Simulation summary

ZrTaAu8 (Cmmm)
functional: PET-OMAD-S (machine-learned potential)
ΘD (elastic): 167.1 K